Computed values

When a sheet of BiSb3Te6 (space group Cm) (1 layer) is calculated with PBEsol+D3 (remark: doubtful: it includes the strain energy of another functional's geometry), the ΔH_f is 0.0 eV per atom.
We ran PET-MAD-S 1.6 (machine-learned potential) on monoclinic ordered Hf0.5Zr0.5H2 (space group C2/m) (remark: doubtful: it relaxed to a cell whose proportions differ from the given one's by over 8%) and found that its ΔH_f is -0.6 eV per atom.
We ran PBEsol on a sheet of Hf4SeS7 and found that its ΔH_f is -1.6 eV per atom.
When trigonal Ba3Si6N2O12 (space group P-3) is calculated with WC (remark: doubtful: it includes the strain energy of another functional's geometry), the ΔH_f is -2.8 eV per atom.
We ran PBEsol on monoclinic Al2Ga3P4As (space group Cm) and found that its ΔH_f is -0.4 eV per atom.
When triclinic Cs2Ge2ICl2Br3 (space group P1) is calculated with LDA, the ΔH_f is -1.4 eV per atom.
When hexagonal MgCsCl3 (space group P63/mmc) is calculated with PET-OMat-S (machine-learned potential), the ΔH_f is -2.1 eV per atom.
When orthorhombic Sc2YN3 (space group Cmcm) is calculated with PBE, the ΔH_f is -1.7 eV per atom.
When Al2Ga2As3Sb (space group Pmm2) is calculated with PBEsol, the ΔH_f is -0.3 eV per atom.
When triclinic Hg3Cd5SSeTe6 (space group P1) is calculated with r²SCAN, the ΔH_f is -0.4 eV per atom.
When a freestanding sheet of hexagonal NbSSe (space group P63mc) (layer number N = 1) is calculated with PBE+D3(BJ), the ΔH_f is -0.9 eV per atom.
We ran PBEsol on trigonal InAgNi (space group P3m1) and found that its ΔH_f is 0.0 eV per atom.
We ran SevenNet-l3i5 (machine-learned potential) on La2GaAlO6 (space group I4/m) and found that its ΔH_f is -3.0 eV per atom.
We ran SCAN on tetragonal TiHfPbSrO6 (space group I-4) (remark: doubtful: it includes the strain energy of another functional's geometry) and found that its ΔH_f is -3.2 eV per atom.
We ran PBE on tetragonal Al7Ni6Ru (space group P4/mmm) and found that its ΔH_f is -0.7 eV per atom.
We ran r²SCAN on SnGe2CSi8 (space group P1) and found that its ΔH_f is 0.2 eV per atom.